Computed values

formula	space group	system	functional	computed min. direct gap [eV]
ZnNaSeH	R-3m, #166	(11-20) in-plane biaxial strain of +1.5%	r2SCAN	2.729